DFT results

| crystal | space group | case | theory | conduction-band discontinuity ΔEc with respect to rutile TiO2 (HSE06) [eV] | hole barrier Φh from rutile TiO2 at the HSE06 level [eV] | lower of the electron and hole barriers from rutile TiO2 at the HSE06 level [eV] |
|---|---|---|---|---|---|---|
| NaSrCu2ScTiS6 | P21 | (10-1) facet, against: TiO2 | band alignment (HSE06, as a correction to r²SCAN) | 1.22 | -3.47 | -3.47 |